Calculated properties

Calculations on a two-dimensional (2D) nanosheet of ordered GaTe0.5S0.5 with DFT (PBE) yield a mixing energy relative to isostructural GaS and GaTe sheets of 31.78 meV atom⁻¹.